Calculated properties

1. Ag5Sn in No. 5: PET-MAD-S 1.6 (machine-learned potential) volume 18 Å³/atom
2. Mg6Pd2Ga in P-3m1: HSE06 volume 18 Å³/atom
3. HfTiN2O in I4mm: HSE06 volume 16 Å³/atom
4. PbBrI in No. 11: r²SCAN+rVV10 volume 40 Å³/atom